Computed values

Compound	Space group	Case	Functional	Remark	Result
GeSi3O8	No. 71	+3% (010) biaxial strain, out-of-plane dimension fixed	r2SCAN meta-GGA	-	harmonic average of the effective mass of holes over crystal directions 1.313 m₀; E_strain 35.33 meV per atom; avg. in-plane stress (+ = tension) 21.50 GPa
Sn3S4Se2	No. 156	-	PBE+D3(BJ)	-	harmonic average of the effective mass of holes over crystal directions 0.684 m₀
InGa3SeS3	No. 156	-	PBEsol+D3(BJ)	-	harmonic average of the effective mass of holes over crystal directions 0.305 m₀
Pb2Sn2SeSTe2	No. 6	-	DFT (PBE)	doubtful: the gap is so narrow that the bands may be inverted	harmonic average of the effective mass of holes over crystal directions 0.105 m₀
SrCaF4	No. 166	-	DFT (PBE)	-	harmonic average of the effective mass of holes over crystal directions 3.528 m₀
InGaAl2O6	No. 8	+1.5% biaxial strain parallel to (100)	PBE+D3(BJ)	doubtful	harmonic average of the effective mass of holes over crystal directions 3.132 m₀
Bi4SeS5	No. 11	-	r2SCAN meta-GGA	doubtful	harmonic average of the effective mass of holes over crystal directions 0.940 m₀
In3GaSe4	P3m1	-	PBEsol+D3(BJ)	doubtful: the gap is so narrow that the bands may be inverted	harmonic average of the effective mass of holes over crystal directions 0.092 m₀
YAl2N3	C2/c	-	DFT (PBEsol)	-	harmonic average of the effective mass of holes over crystal directions 0.484 m₀
CdSn3O4	-	sheet, -2% uniaxial strain in its plane, at right angles to a shortest lattice vector	DFT-LDA	doubtful	harmonic average of the effective mass of holes over crystal directions 3.247 m₀
Al5PAs2Sb2	No. 8	+2.4% strain applied along the [001] axis	r2SCAN meta-GGA	doubtful	harmonic average of the effective mass of holes over crystal directions 0.347 m₀
In2GaAl3N6	No. 8	-	DFT (PBEsol)	-	harmonic average of the effective mass of holes over crystal directions 0.482 m₀
beta-zinc pyrovanadate	-	-2.4% strain applied along the [100] axis	rSCAN	doubtful	harmonic average of the effective mass of holes over crystal directions 2.736 m₀
MgCdZn4O6	Cm	-2.4% uniaxial strain along [010], other dimensions held	mBJ	-	harmonic average of the effective mass of holes over crystal directions 1.162 m₀
Mo3WS8	No. 25	+1.6% biaxial strain parallel to (010)	GLLB-SC	-	harmonic average of the effective mass of holes over crystal directions 0.656 m₀
GaAl3N4	No. 8	-	DFT (PBEsol)	-	harmonic average of the effective mass of holes over crystal directions 0.658 m₀
CsRbTiCl6	No. 216	-	DFT-LDA	doubtful	harmonic average of the effective mass of holes over crystal directions 1.358 m₀
ZrTiN2Br2	No. 25	-	DFT-LDA	doubtful	harmonic average of the effective mass of holes over crystal directions 0.441 m₀
BaPbCrNbO6	No. 216	-	DFT (PBE)	doubtful	harmonic average of the effective mass of holes over crystal directions 2.635 m₀
cadmium dolomite (MgCdC2O6)	-	+5.4% [1-100]/[0001] shear strain	DFT (PBE)	doubtful	harmonic average of the effective mass of holes over crystal directions 2.884 m₀
Sn3GeSi2N8	No. 44	+3.38% [001]/[010] shear strain	DFT (PBEsol)	-	harmonic average of the effective mass of holes over crystal directions 0.832 m₀; E_strain 6.845 meV per atom; shear stress 5.885 GPa
PbSnCl4	C2/m	-	DFT (PBEsol)	doubtful	harmonic average of the effective mass of holes over crystal directions 3.342 m₀
GaAlO3	No. 8	-0.8% biaxial strain parallel to (100)	DFT (PBEsol)	-	harmonic average of the effective mass of holes over crystal directions 3.528 m₀; E_strain 1.195 meV per atom; avg. in-plane stress (+ = tension) -2.196 GPa
B4N3P	No. 8	+1.2% [010]/[100] shear strain	GFN1-xTB (tight binding)	-	harmonic average of the effective mass of holes over crystal directions 0.545 m₀; E_strain 0.681 meV per atom; shear stress 2.447 GPa
MgInAlO4	No. 160	-	DFT (PBEsol)	-	harmonic average of the effective mass of holes over crystal directions 2.563 m₀; polycrystalline shear modulus in the Voigt-Reuss-Hill approximation 66.86 GPa; Hill Young's modulus EH 176.8 GPa; second-order elastic constant C11 254.0 GPa; second-order elastic constant C12 131.4 GPa
Cd2ZnSeTe2	No. 156	-	DFT (PBE)	-	harmonic average of the effective mass of holes over crystal directions 0.150 m₀; polycrystalline shear modulus in the Voigt-Reuss-Hill approximation 16.46 GPa; Hill Young's modulus EH 43.56 GPa; second-order elastic constant C11 66.22 GPa; second-order elastic constant C12 28.96 GPa
Y3BiO4Se2	No. 38	+0.5% biaxial strain parallel to (010)	r2SCAN meta-GGA	doubtful: the k-points may have missed a band edge, or a crossing of bands	harmonic average of the effective mass of holes over crystal directions 0.737 m₀
Zr3TiO8	Amm2	-	DFT-LDA	doubtful	harmonic average of the effective mass of holes over crystal directions 1.641 m₀
CdMg3S3Te	No. 156	-1% biaxial strain parallel to (0001)	GLLB-SC	-	harmonic average of the effective mass of holes over crystal directions 0.503 m₀
Sr2MgB2O6	No. 12	+1.5% (010) biaxial strain, out-of-plane dimension fixed	DFT (PBE)	doubtful	harmonic average of the effective mass of holes over crystal directions 2.551 m₀
GeBiSbSe4	No. 160	-	DFT-LDA	-	harmonic average of the effective mass of holes over crystal directions 0.246 m₀
SnCdSe2	No. 160	-	DFT-LDA	-	harmonic average of the effective mass of holes over crystal directions 0.694 m₀